Calculated properties

MACE-MPA-0 (machine-learned potential) run on Ac₂YTl₃Te₆ in C2/m, no. 12, +1% biaxial strain in the (010) plane finished: strain energy = 1.308 meV per atom, mean in-plane normal stress in the tension-positive convention = 0.531 GPa
SOGGA run on PoO₂ in Fm-3m, no. 225, +1% biaxial strain in the (001) plane finished: strain energy = 2.887 meV per atom, mean in-plane normal stress in the tension-positive convention = 3.754 GPa
HSE06 hybrid DFT run on CsZn₄BiAs₂ in P4/mmm, no. 123, +1% uniaxial strain along [001] finished: strain energy = 0.296 meV per atom, axial stress under uniaxial loading (tensile positive) = 0.394 GPa
r2SCAN meta-GGA run on wolframite-type MgWO₄ in P2/c, no. 13, -0.8% biaxial strain in the (001) plane finished: strain energy = 1.208 meV per atom, mean in-plane normal stress in the tension-positive convention = -2.246 GPa
DFT (PBEsol) run on ThNBr in P4/nmm, -1.5% biaxial strain in the (001) plane, other dimensions held (remark: doubtful: it relaxed to a cell whose proportions differ from the given one's by over 8%) finished: strain energy = 7.369 meV per atom, mean in-plane normal stress in the tension-positive convention = -3.853 GPa
r2SCAN meta-GGA run on BaMg₂O₃ in Immm, no. 71, -2.25% biaxial strain in the (010) plane finished: strain energy = 9.887 meV per atom, mean in-plane normal stress in the tension-positive convention = -5.354 GPa
DFT (PBEsol) run on wurtzite BP in P63mc, -3.6% uniaxial strain along [0001], other dimensions held finished: strain energy = 23.27 meV per atom, axial stress under uniaxial loading (tensile positive) = -18.56 GPa
DFT (PBEsol) run on Sc3GaAlN5 in R3m, +1.5% uniaxial strain along [0001] finished: strain energy = 2.356 meV per atom, axial stress under uniaxial loading (tensile positive) = 3.944 GPa